Q: What does r2SCAN give for InMg₂O₆Sb (space group R3, #146)?
A: The heat of formation is -2.25 eV atom⁻¹.

Task: estimate the r2SCAN result for Fe₅Ir₇ (space group Cmmm, #65).
Answer: maximum magnetic moment on an individual atom 3.06 Bohr magnetons, μ_0M_s 0.16 T, magnitude of the spin polarization at the Fermi level 8 % and energy gain of the FM state over the most stable alternative spin configuration -64 meV per magnetic atom

Task: estimate the r2SCAN+U result for CoF₆NiRb (space group Imma, #74).
Answer: altermagnetic (AM) stabilisation energy ΔE = min(E_non-AM) − min(EAM) -10.2 meV per magnetic atom

Task: estimate the r2SCAN result for Ga₂Pd₁₃ (space group P-1, #2).
Answer: mean atomic volume 14.8 A^3/atom

Task: estimate the r2SCAN result for RhRuO4 (space group Cmmm).
Answer: magnetization M 0.00 Bohr magnetons per atom

Q: What does PBEsol+DMFT at 600 K give for IrO₄Ru (space group Cmmm, #65)?
A: The spectral weight on magnetic ions normalised to the total at the poorer edge of the DMFT energy gap, assigned 0 if there is no gap or a broad band sets it is 0.00 %.

Task: estimate the r2SCAN+rVV10 result for half-Heusler PtSnTi.
Answer: bulk modulus B 156 GPa

Q: What does r2SCAN+DMFT at 600 K with a fixed double counting, paramagnetic give for Mo₅Nb (space group Cmmm, #65)?
A: The band gap of the paramagnetic state from DMFT is 0.0 eV, the m*/m_DFT from DMFT is 1.08, the DMFT Sommerfeld coefficient per mole of formula units is 7.2 mJ/(mol K²), the DMFT local moment μ_loc (instantaneous) is 1.74 Bohr magnetons and the long-time local moment from DMFT is 0.05 Bohr magnetons.

Q: What does r2SCAN give for Al₃Ca₂Cu₇ (space group P2/m, #10)?
A: The theoretical density is 5.34 g/cm^3, the energy relative to the most stable decomposition products is 5 meV atom⁻¹, the E_coh is 3.77 eV atom⁻¹ and the total DOS at the Fermi energy is 0.45 per eV per atom.

Q: What does r2SCAN give for Ca₃Sn (space group Pnma, #62)?
A: The theoretical density is 3.12 g/cm^3, the energy relative to the most stable decomposition products is 48 meV atom⁻¹, the E_coh is 2.90 eV atom⁻¹ and the total DOS at the Fermi energy is 0.06 per eV per atom.

Q: What does PBEsol+DMFT at 600 K give for Li2Mn4N3 (space group P21/c)?
A: The spectral weight on magnetic ions normalised to the total at the poorer edge of the DMFT energy gap, assigned 0 if there is no gap or a broad band sets it is 0.00 % and the DMFT average long-lived local moment per Mn atom is 4.04 Bohr magnetons.

Q: What does r2SCAN give for Mn₃Os₅ (space group Cmmm, #65)?
A: The mean atomic volume is 13.6 A^3/atom.

Q: What does r2SCAN give for ThRuSi3 (space group I4mm)?
A: The theoretical density is 7.83 g/cm^3, the energy relative to the most stable decomposition products is -29 meV atom⁻¹, the E_coh is 6.00 eV atom⁻¹ and the total DOS at the Fermi energy is 0.32 per eV per atom.

Q: What does r2SCAN give for the Al₂BaGeS₆(110) surface (space group P1, #1)?
A: The surface energy is 0.53 J m⁻².

Q: What does LDA+U give for NiVF6 (space group R-3)?
A: The spin-spiral twist rate from the generalised Bloch theorem is 0 ° per nm.

Q: What does r2SCAN+rVV10 give for the IK(100) surface (space group Fm-3m, #225)?
A: The surface energy is 0.17 J m⁻².
Experiment gives IK (Fm-3m) a surface energy of 0.139 J/m² ((001) face, extrapolated to 0 K, cleavage or contact angle).

Q: What does diffusion Monte Carlo on cohesion (with LDA's fixed nodes, against r2SCAN) give for ordered Sr₀.₇₅Ca₀.₂₅SiO₃ (space group C2, #5)?
A: The cohesive energy correction ΔE_coh from diffusion quantum Monte Carlo is 0.03 eV atom⁻¹.

Task: estimate the r2SCAN+U result for BaMnO₄Rb (space group Pnma, #62).
Answer: mean atomic volume 17.1 A^3/atom

Task: estimate the r2SCAN result for IrCuB (space group Fdd2).
Answer: bulk modulus B 202 GPa

Task: estimate the r2SCAN result for wurtzite-derived MoN₄Zn₃.
Answer: bulk modulus B 160 GPa

Task: estimate the r2SCAN+rVV10 result for SbSc₅Se₄ (space group R-3m, #166).
Answer: bulk modulus B 84 GPa

Task: estimate the PBEsol+DMFT at 600 K with a fixed double counting result for Ga₃Mn₂ (space group I4/mmm, #139).
Answer: spectral weight on magnetic ions normalised to the total at the poorer edge of the DMFT energy gap, assigned 0 if there is no gap or a broad band sets it 0.00 % and DMFT average long-lived local moment per Mn atom 2.92 Bohr magnetons

Task: estimate the r2SCAN result for Y2O2S (space group I4/mmm).
Answer: mean atomic volume 16.8 A^3/atom

Q: What does r2SCAN+rVV10 give for the (100) face of CLYC (Cl₆Cs₂LiY)?
A: The surface energy is 0.33 J m⁻².